{"compound": "orthorhombic Ge5 In1 La12", "space_group": "#71", "method": "DFT (r2SCAN)", "resistivity times mean free path along worst axis [×10⁻¹⁶ Ω m²]": 67.0}